With r2SCAN+rVV10, we obtain for an unsupported 8-cation-layer (101) slab cleaved from ferroelectric o-HfO$_2$ (Pca21) (polar axis along c, 3 HF adsorbed on each surface per 36 Å² cell) (remark: not checked against measurements; includes the effect of the field from its faces' net charge; the bare film is only metastable; it may have no barrier to the lower form; only metastable) a total-energy change on adsorption per HF added to the pristine slab (negative if stabilizing) of -2.210 eV.